First-principles data

Compound  Case  Theory  Remark  Result
C on Si's site with added H near the interface of nitrided SiO2 on the polar faces of 4H-SiC  interface 1, nitrided SiO2 against the Si face ((0001)) of 4H-SiC, 0.7 Å into the 4H-SiC  HSE  one site in one model; the passivant doesn't stay bonded at the defect; its depth differs with its charge  net magnetic moment (spin only) in charge state +2 1 μ_B; largest Hirshfeld atomic magnetic moment, on C, in charge state +2 0.56 μ_B
an O vacancy with added S near the interface of amorphous HfO2 on amorphous SiO2  0.3 Å into the amorphous HfO2 from interface 1  HSE  one site in one model  net magnetic moment (spin only) in charge state +1 1 μ_B; length of the shortest bond formed by the S atom, with Si, charge state +1 2.125 Å; intrinsic atomic orbital charge, S atom, q = +1 -0.12 e; largest Hirshfeld atomic magnetic moment, on S, in charge state +1 0.74 μ_B